* hafnium tin carbide MAX phase: optB86b-vdW isotropic shear modulus 90.3 GPa, E_iso 225 GPa, aggregate Poisson's ratio 0.246, elastic modulus C11 252 GPa, elastic modulus C12 68.9 GPa, elastic modulus C13 108 GPa; vs experiment: Young's modulus 237 GPa (211 MAX phase)